{"formula": "InNiPdZn (110)", "sg": "#216", "case": "d_slab = 4.3 Å", "xc": "GAM", "calculated energy band gap [eV]": 0.00}
{"formula": "Hf₂NNiZn (100)", "sg": "#129", "case": "d_slab = 11.9 Å", "xc": "DFT (r2SCAN)", "density of states N(E) averaged over approximately E_F ± 0.2 eV [states/eV per atom]": 0.457}